Computed values

crystal & space group & system & theory & remark & result \\
\hline
InGaZnO$_{4}$ in the amorphous phase & - & O atom (bonded to 2 In and 1 Ga; 4.00 Å from the defect) at an O vacancy (charge +2; the missing O was bonded to 2 In and 1 Zn; nearest metals In at 2.2 Å, Ga at 2.4 Å, Zn at 2.7 Å, Ga at 3.0 Å and In at 3.0 Å) & r2SCAN & not checked against measurements; a learned potential made the glass; without the cell's charged background, about 0.2 eV higher per unit of positive charge; with the core hole its sign may differ & initial-state O 1s core-level binding energy shift relative to the O average in the defect-free film -0.13 eV; O 1s binding energy shift without final-state effects, relative to the same atom in the absence of the defect -0.30 eV \\
a (100) superlattice of rutile TiO2 and SiO2 & - & 2 and 2 cation planes in turn, stress-free, space group Pmn21, the ideal rutile cell's axes, single domain at 0 K and fixed strain & PBEsol & the same calculation in r2SCAN+rVV10 missed its lab check; undoped rutile TiO2 comes out much too soft & mean static dielectric constant ε$_{0}$ 45.9; total (electronic + ionic) out-of-plane dielectric constant 22.3; static relative permittivity along the a axis 22.3; static permittivity ε$_{b}$ 24.6; static permittivity ε$_{c}$ 90.8 \\
bare NiAl(110) & - & surface Al atom (bonded to 6 Ni and 4 Al, and to O of the adsorbate; 0.1 Å above the adsorbate-free surface's top heavy atom; one of 4 alike) beside reacted O2 (split into 2 × O (on Al and Ni)), coverage 1.08 per nm² & PBEsol ΔSCF on r²SCAN+rVV10 geometries & its lab check passed, but had no case like this; its calibration, in a metal, may not carry over; other products may be lower & Al 2p3/2 BE (vs. E$_{F}$, one-point calibration to experiment) 72.73 eV \\
diamond cubic Si & Fd-3m & As on Si's site next to interstitial F, charge +1, spin 1/2, about Cs symmetry, nucleus: Si with 3 Si at 2.34 to 2.35 Å and 1 As at 2.39 Å, 3.44 Å from the atom with the most spin & PBEsol on HSE06 geometries & this charge is never the stable one; probably depends on the cell's size; the isotropic part lacks core polarization & isotropic hyperfine interaction with the ²⁹Si nucleus -19.0 MHz; anisotropic part b of the silicon-29 hyperfine interaction (where A∥ = a + 2b) 0.17 MHz \\
dissociation of adsorbed COH into adsorbed CO and an adsorbed H atom on Ni-terminated δ-Ni$_{2}$Si(100) (axes b < a < c) & - & - & harmonic transition-state theory on r²SCAN+rVV10//rev-vdW-DF2 & the same calculation in rev-vdW-DF2 missed its lab check on barriers & log10 k$_{f}$(200 °C) in s⁻¹ 8.1; log10 k$_{f}$(300 °C) in s⁻¹ 9.0; log10 k$_{f}$(400 °C) in s⁻¹ 9.6; log10 of the backward rate constant in site⁻¹ s⁻¹ at 300 °C and unit coverages -6.8 \\
clean Ru(0001) surface & - & F atom (bonded to Ta; F-Ta 1.87 Å) of intact adsorbed TaF5, adsorbate coverage of 0.99 per nm² & r²SCAN ΔSCF on r²SCAN+rVV10 geometries & not checked against measurements & F 1s CLS w.r.t. Ta-bound F in TaF$_{5}$(g) (heavy-neighbour distance 1.88 Å, adsorbate-free surface WF added) -3.18 eV; initial-state part of the F 1s shift (relative to F bonded to Ta in gaseous TaF5, 1.88 Å from its heavy neighbour, after adding the adsorbate-free surface's work function) -0.47 eV; final-state (screening) part of the F 1s shift (relative to F bonded to Ta in gaseous TaF5, 1.88 Å from its heavy neighbour, after adding the adsorbate-free surface's work function) -2.71 eV \\
gas-phase reaction YI3 + H2O → YI2(OH) + HI & - & - & transition-state theory on r²SCAN-D4//PBE0-D3(BJ) & not checked against measurements; the saddle lies below the separated products; the reactants first form a complex; the barrier from the reactants' complex may be much higher & log10 of the pseudo-first-order rate coefficient (s⁻¹) at 200 °C under 100 Pa of the co-reactant 4.6; log10 of the pseudo-first-order rate coefficient (s⁻¹) at 300 °C under 100 Pa of the co-reactant 5.1; log10 of the pseudo-first-order rate coefficient (s⁻¹) at 400 °C under 100 Pa of the co-reactant 5.5 \\
hydroxylated α-cristobalite SiO$_{2}$(101) (single silanols, 4.9 OH/nm²) & - & band of the O-H stretch of OH bonded to Si (the lower in wavenumber of 2 such; one mode per cell) at the reacting site after the step O-Hf(C5H5)(NMe2)2* → O-HfH(C5H5)(NMe2)* + MeN=CH2 (earlier: HfCp(NMe2)3 binds at O-H and loses NMe2 as HNMe2), slab model with a cell area of 1.6 nm² & r²SCAN+rVV10 & the product may have lower forms & mean length of the bonds involved in the stretch 0.975 Å; interatomic force constant along the bond axis, from the Cartesian Hessian 42.1 eV/Å² \\
H$_{2}$O adsorbed at the bare (100) facet of ZrN & - & intact molecule, surface coverage 0.73 nm^-2 & vdW-DF2 & the same calculation in r2SCAN+rVV10 missed its lab check & adsorption energy, defined as E(adsorbate/surface) − E(surface) − E(free adsorbate) -0.70 eV \\
gaseous AlCl3(PH3) & - & name: trichloro(phosphine)aluminium & ωB97M-V//ωB97X-D3(BJ) & - & hydrogen 1s content of the orbital containing the added electron in the relaxed negative ion 33 %; phosphorus 3p content of the orbital containing the added electron in the relaxed negative ion 22 %; aluminum 3s content of the orbital containing the added electron in the relaxed negative ion 12 %; chlorine 3p content of the orbital containing the added electron in the relaxed negative ion 10 %; aluminum 3p content of the orbital containing the added electron in the relaxed negative ion 6 %; phosphorus 3s content of the orbital containing the added electron in the relaxed negative ion 5 % \\
loss of one H atom from adsorbed (CH$_{3}$)$_{3}$CNH to the surface, forming (CH$_{3}$)$_{3}$CN* and H*, on Si-terminated TaSi$_{2}$(10-12) & - & - & optB88-vdW//rev-vdW-DF2 & not checked against measurements & surface reaction energy ΔE, each adsorbate in its own cell 0.07 eV \\
polar orthorhombic (Pca21) Hf0.5Zr0.5O2 with Si on 9.38% of the cation sites & - & stress-free, one quasi-random Zr15Hf14Si3O64 cell & PBEsol & not checked against measurements & computed E$_{gap}$ (counting any defect levels) 3.9 eV \\
formation of the Ru(PF$_{3}$)$_{2}$⁺/H⁻ ion pair in electron collisions with free RuH(PF$_{3}$)$_{2}$ molecules & - & - & ωB97M-V//ωB97X-D3(BJ) & not checked against measurements & thermochemical reaction threshold ΔE(0 K) 9.15 eV \\
β-Si$_{3}$N$_{4}$(0001) covered with NH$_{2}$ (6.0 nm⁻²) and NH (6.0 nm⁻²) & - & band of the scissor of NH2 bonded to Hf and Si (the higher in wavenumber of 2 such; one mode per cell) at the reacting site after the step N-H* + Hf(OMe)4 → N-Hf(OMe)3* + MeOH, slab model with a cell area of 1.5 nm² & PBEsol & not checked against measurements; the product may have lower forms & IR intensity per cell with the field normal to the surface 19 km/mol \\
iridium & Fm-3m, cubic & (2 4 3) surface, vicinal to (111), no surface reconstruction & PBEsol & not checked against measurements & surface energy per unit area 3.1 J/m² \\
carbon & P6$_{3}$/mmc, hexagonal & mode I cleavage on (10-10), graphite-like structure, atoms of one plane shared between the two cleavage faces & r²SCAN+rVV10 & r2SCAN probably overstates the clean faces' magnetism; this cut was chosen for its relaxed work, and a flat one may break fewer bonds & tensile stress across the cleavage plane when rigidly opened by 1.4 Å 23.3 GPa; tensile stress across the cleavage plane when rigidly opened by 1.9 Å 7.51 GPa; tensile stress across the cleavage plane when rigidly opened by 2.6 Å 2.28 GPa; tensile stress across the cleavage plane when rigidly opened by 3.6 Å 0.71 GPa \\
monoclinic HfO2 & P21/c & vacancy of O, charge +1, spin 1/2, on the O site with 3 Hf at a mean 2.08 Å, about C1 symmetry, nucleus: O with 3 Hf at 2.05 to 2.11 Å, 3.65 Å from the atom with the most spin & HSE06 & - & isotropic hyperfine interaction with the oxygen-17 nucleus -10.1 MHz; anisotropic ¹⁷O hyperfine coupling constant b (A∥ = a + 2b) -2.99 MHz; e²qQ/h for ¹⁷O 0.72 MHz; asymmetry of the EFG tensor 0.69; net spin within the atom's Voronoi cell 0.043 electrons; local s-channel spin population (PAW-sphere projection) 0.001 electrons \\
CHF$_{3}$ on non-crystalline Al$_{2}$O$_{3}$ with 7.2 F per nm² & - & intact molecule, surface coverage 0.90 nm^-2 & r²SCAN+rVV10 & not checked against measurements; one small patch, and a learned potential made the glass; the surface is metastable, as it has a lower form & adsorption energy, defined as E(adsorbate/surface) − E(surface) − E(free adsorbate) -0.76 eV \\
In-Ga-Zn oxide (amorphous, 1:1:2 metal atomic ratio) & - & Ga atom (bonded to 5 O at 1.93 to 1.99 Å), quenched structure 6, no defects & r²SCAN with semicore states & such values missed their lab check; a learned potential made the glass & ⁷¹Ga quadrupole coupling constant (C_Q) 12.8 MHz \\
interstitial H atom in the vicinity of the a-HfO$_{2}$/a-InGaZnO$_{4}$ interface & - & z = 3.3 Å into a-HfO$_{2}$ (z = 0 at interface 2), nearest bonded atoms 1 O at q = +1, 1 Hf and 1 In at q = -1 & HSE06 & one site in one model; its depth differs with its charge & total spin magnetization in charge state -1 0.00 μ_B; d$_{min}$ of the H atom (bond to In, q = -1) 1.723 Å; IAO charge of the H atom, charge state -1 -0.17 e \\
sinoite (disilicon dinitride oxide) & - & point defect Sb$_\text{Si}$, charge 0, spin 1/2, about C1 symmetry, nucleus: N with 2 Si at 1.69 Å and 1 Sb at 2.02 Å, 2.02 Å from the atom with the most spin & DD-PBE0 on HSE06 geometries & - & isotropic ¹⁴N hfcc 54.1 MHz; ¹⁴N anisotropic hyperfine constant b (A∥ = a + 2b) 11.8 MHz; ¹⁴N quadrupole coupling constant e²qQ/h -2.35 MHz; net spin within the atom's Voronoi cell 0.222 electrons \\
surface-bound Al(N(CH$_{3}$)$_{2}$)Br$_{2}$ on Al$_{3}$Ti (110), Al-terminated & - & - & RPBE//rev-vdW-DF2 & the same calculation in rev-vdW-DF2 missed its lab check on binding energies & adsorption free energy in the harmonic approximation at 200 °C and 10 Pa 0.13 eV; adsorption free energy in the harmonic approximation at 300 °C and 10 Pa 0.42 eV; adsorption free energy in the harmonic approximation at 400 °C and 10 Pa 0.70 eV \\
layered hexagonal (held flat) Al0.75Sc0.25N with Zn on 18.8% of the cation sites and compensating vacancies on 6.25% of the N sites & - & stress-free, one quasi-random Al27Sc12Zn9N45 cell & LDA & the same calculation in HSE06 missed its lab check & computed E$_{gap}$ (counting any defect levels) 1.0 eV \\
SiI$_{2}$OCH(CH$_{3}$)$_{2}$(a) → CH$_{3}$CH(CH$_{3}$)O(a) + SiI$_{2}$(a) on the Si-terminated (111) surface of TiSi$_{2}$ with the C54 structure & - & - & rev-vdW-DF2 & not checked against measurements & surface reaction energy ΔE, each adsorbate in its own cell 0.26 eV \\